Computed values

## NbW2Re (P4mm)
PET-OMat-S (machine-learned potential) results
bulk elastic modulus: 275 GPa